According to PBEsol, MoCdInF6 (space group P312) has a θD from the mean sound velocity of 181.6 K.
At the r²SCAN level, ZnInAlS4 (space group I-4) shows a volume per atom of 22.7 A^3/atom.
According to r²SCAN, Ag3CuAl4 (space group P4/mmm) (constrained to the Ru3CuAl4 lattice) has an average nearest-neighbour interatomic distance of 2.558 Å and a mean bond length between the Ag site and its 8 nearest neighbours of 2.590 Å.
According to HISS, Ag2CaO4 (space group I4_1/a) has a calculated VBM–CBM gap of 3.08 eV.
According to BLYP, Sr2LuAsO6 (space group Fm-3m) has a compression modulus of 136 GPa.
According to LDA, Tl3BiSe3 (space group R3m) (remark: doubtful: it includes the strain energy of another functional's geometry) has a ΔHf of -0.27 eV atom⁻¹.
At the r2SCAN+D3(BJ)-ATM level, Ba2ScAgO4 (space group P4/mmm) shows a calculated VBM–CBM gap of 2.31 eV.
At the DD-r2SCANH level, MgCaZn3O5 (space group Imm2) shows a calculated Eg^dir of 4.322 eV.
At the rVV10 level, HfWMo2S8 (space group C2) (remark: without LO-TO splitting) shows a top zone-centre optical mode of 380 cm-1.
At the PET-OMAD-S+D3(BJ) (machine-learned potential) level, HgCd4SeTe4 (space group R3m) shows a ΔHf of -0.26 eV atom⁻¹.
According to HSE06, Ta2TiMo9 (space group Immm) has a calculated VBM–CBM gap of 0.00 eV.
According to PET-OMat-S (machine-learned potential), AlIn3AsSb3 (space group Cm) has a volume per atom of 33.0 A^3/atom.
According to PBEsol, BeZnSeTe (space group R3m) has a volume per atom of 22.1 A^3/atom.
At the vdW-DF2 level, CdSn3O4 (space group Amm2) (-1% (001) biaxial strain) shows a volume per atom of 20.8 A^3/atom.
At the HSE06 level, Ni2AgGe (space group P4/mmm) (remark: doubtful: it relaxed to a cell whose proportions differ from the given one's by over 8%) shows a calculated VBM–CBM gap of 0.00 eV.
At the optPBE-vdW level, Cu8SnSi (space group P4/m) shows a volume per atom of 13.3 A^3/atom.
At the PBEsol level, TiTaWMo (space group Pmmm) shows a volume per atom of 16.0 A^3/atom.
At the PBEsol+SOC level, Rh3Co2 (space group I4/mmm) shows a density of electronic states g(E) within roughly 0.4 eV on either side of the Fermi level of 1.520 states/eV per atom, a largest atomic spin magnetic moment of 1.411 Bohr magnetons and a largest orbital moment magnitude on any atom of 0.068 Bohr magnetons.
According to HSE06+D3(BJ), Hf2NbTe2 (space group I4/mmm) has a ΔHf of -0.75 eV atom⁻¹.
According to SevenNet-0 (machine-learned potential), Hf2GaSb3 (space group P-4m2) (under 3 GPa) has a frequency of the lowest Γ-point optical mode (negative values denote imaginary frequencies) of 53.58 cm-1.
At the PBEsol level, Ca4H6BrCl (space group C2/m) shows a volume per atom of 14.0 A^3/atom.
At the SCAN level, Cd6S3Se2Te (space group C2/m) (remark: doubtful: it includes the strain energy of another functional's geometry) shows a ΔHf of -0.56 eV atom⁻¹.
At the HSE06 level, CuHg2BS4 (space group I-4) shows a ΔHf of -0.33 eV atom⁻¹.
At the HSE06 level, In3GaN3Sb (space group Pm) shows a ΔHf of 0.25 eV atom⁻¹.